First-principles data

With DFT (r2SCAN), we obtain for Sb and Sc on each other's sites in Sc2SbS (Pnma) (charge: 0) a close anti-site pair energy of 8.55 eV. Calculations on Ba and Ti on each other's sites in Ba4Ti11O26 (P1) (charge: 0) with DFT (r2SCAN) (remark: ends as another defect, in which an exchanged atom lies far from the site that it was given) yield a close anti-site pair energy of 2.16 eV. Calculations on O and Pb on each other's sites in beta-PbO (Pbcm) (charge: 0) with r2SCAN+rVV10 (remark: ends as another defect, in which an exchanged atom lies far from the site that it was given) yield a close anti-site pair energy of 8.44 eV. Calculations on the Ga_Ni + Ni_Ga antisite pair in Ga3Ni2 (P-3m1, No. 164) (charge: 0) with DFT (r2SCAN) yield a close anti-site pair energy of 1.87 eV. With DFT (r2SCAN), we obtain for the O_S + S_O antisite pair in LaOS (Cmce, No. 64) (charge: 0) a close anti-site pair energy of 3.21 eV. Calculations on Cu and Mg on each other's sites in Cu3Mg2SbO6 (R-3c) (charge: 0) with DFT (r2SCAN) (remark: ends as another defect, in which an exchanged atom lies far from the site that it was given) yield a close anti-site pair energy of 2.72 eV. With DFT (r2SCAN), we obtain for the Cu_Sr + Sr_Cu antisite pair in Cu2O5Sr2 (Pbam, No. 55) (charge: 0) (remark: ends as another defect, in which an exchanged atom lies far from the site that it was given) a close anti-site pair energy of 3.71 eV. With DFT (r2SCAN), we obtain for Te and Zr on each other's sites in Zr5Te4 (I4/m) (charge: 0) a close anti-site pair energy of 3.82 eV. With DFT (r2SCAN), we obtain for the Cu_Hg + Hg_Cu antisite pair in stannite-type Cu2HgSe4Sn (charge: 0) a close anti-site pair energy of 0.19 eV. With r2SCAN+rVV10, we obtain for the Ge_Hf + Hf_Ge antisite pair in GeHfTe4 (Cmc21, No. 36) (charge: 0) a close anti-site pair energy of 0.76 eV. Calculations on the Hg_Zn + Zn_Hg antisite pair in HgS3Zn2 (Fdd2, No. 43) (charge: 0) with DFT (r2SCAN) yield a close anti-site pair energy of 0.00 eV. With DFT (r2SCAN), we obtain for the Bi_Ta + Ta_Bi antisite pair in beta-BiO4Ta (charge: 0) a close anti-site pair energy of 2.26 eV. With DFT (r2SCAN), we obtain for the Ba_Ta + Ta_Ba antisite pair in Ba5O15Ta4 (P-3m1, No. 164) (charge: 0) a close anti-site pair energy of 5.39 eV. Calculations on the V–Y antisite pair in zircon-type O4VY (charge: 0) with DFT (r2SCAN) (remark: ends as another defect, in which an exchanged atom lies far from the site that it was given) yield a close anti-site pair energy of 6.70 eV. With DFT (r2SCAN), we obtain for the Cu_Nb + Nb_Cu antisite pair in CuNb2O6 (Pbcn, No. 60) (charge: 0) a close anti-site pair energy of 1.30 eV. With DFT (r2SCAN), we obtain for the Cu_Sn + Sn_Cu antisite pair in CuSnZr (Pnma, No. 62) (charge: 0) a close anti-site pair energy of 1.65 eV.